Computed values

Compound, Symmetry, System, Method, Lowest optical phonon frequency at Γ (imaginary shown as negative) [1/cm]
Co3IrSi4, R3, -, GFN1-xTB (tight binding), 123.8
TaRhCu2, P4/mmm, -, SevenNet-0 (machine-learned potential), 96.75
SnSiGe2, I-42d, [001] axis strained uniaxially by -1%, PET-MAD-S 1.6 (machine-learned potential), 72.74
BaCaSn2O6, P4/mmm, -, MACE-MPA-0 (machine-learned potential), -138.4
LiMg7, P-6m2, -, MEAM (force field), 106.7
AgAlTe2, R-3m, -, PET-MAD-S 1.6 (machine-learned potential), 59.96
Fe2Co3Ni3, P4mm, -, EAM (force field), 147.0
MgSnN2, P3m1, "-3% biaxial strain in the (0001) plane, other dimensions held", WC, 112.8
Cd4SSe2Te, P3m1, "ε_biax = +2% in the (0001) plane, all other strains zero", Stillinger-Weber (force field), 45.75
NaNdS2, R-3m, under biaxial strain of +1% in the (0001) plane, DFT-PBE, 106.6
zinc-blende AlP, -, under biaxial strain of -1.2% in the (110) plane, SevenNet-l3i5+D3(BJ) (machine-learned potential), 415.4
Cd2SSe, P4/mmm, -0.8% uniaxial strain along [001], DFT-PBEsol, 34.98
Cu2O, Pn-3m, under biaxial strain of +1.5% in the (001) plane, DFT-PBEsol, 64.18
L12 Fe3Pt, Pm-3m, -, DFT-PBE, 127.1
cubic ReO3, Pm-3m, +0.5% biaxial strain in the (110) plane, DFT-PBEsol, 354.3
Co3Pd3Sb2, P4mm, -, PET-OMat-S (machine-learned potential), 74.34
In3Ga3P5As, P3m1, -, DFT-PBE, 31.66
RhCo4Ag, P-6, -, MACE-MPA-0 (machine-learned potential), 117.2
Ca2HfRuO6, P4/mmm, -, SevenNet-0 (machine-learned potential), -135.4
ZnIn2S4, -, "freestanding sheet, -1.2% in-plane biaxial strain", PET-MAD-S 1.6 (machine-learned potential), 15.47
PtCuAl4, P4/mmm, -, EAM (force field), -83.94
CoBrCl, -, "freestanding sheet, +1.5% in-plane biaxial strain", DFT-PBEsol, -72.89
HfZrSi2O8, C222, -, PET-OMAD-S (machine-learned potential), 102.7
LaLuAl2O6, P4/mmm, -, MACE-MPA-0 (machine-learned potential), -107.7